Zr_Si defect 3.8 Å beneath the Co/Si-terminated (110) surface of CoSi₂; rev-vdW-DF2; height of Zr above the clean surface's top atoms -3.66 Å; displacement of Zr from the lattice site 0.14 Å; distance from Zr to the nearest Co 2.42 Å; distance from Zr to the nearest Si 2.75 Å; Bader charge of Zr 1.37 e; largest displacement of a host atom 0.26 Å